Computed values

## Ag at the symmetric Σ5 (310)[001] tilt GB in Mo (bcc), 1.27 solute atoms per nm²
GGA-PBEsol results
remark: the same calculation in r2SCAN missed its lab check
solute segregation energy from its most stable site in bulk Mo to the most favourable segregation site (negative for exothermic segregation): -0.67 eV